DFT results

Within HSE06, a defect pair of N in an interstitial position and Hf-site Ta in monoclinic HfO₂ (charge -3, spin 1/2, about C1 symmetry, nucleus: Hf with 7 O at 2.04 to 2.24 Å, 3.48 Å from the atom with the most spin) (remark: hardly checked against measurements for such a metal; the isotropic part lacks core polarization) is found to have a ¹⁷⁷Hf HFC principal value A_ii (lowest in magnitude) of 9.46 MHz, a ¹⁷⁷Hf HFC principal value A_ii (second largest in magnitude) of 10.3 MHz and a ¹⁷⁷Hf HFC principal value A_ii (greatest in magnitude) of 10.3 MHz.